Simulation summary

compound  symmetry  system  method  ionization potential [eV]
Cd2 Cu1 Ga1 S4  Cm, monoclinic  (010) face, 9.7 Å thick film  EV93  4.50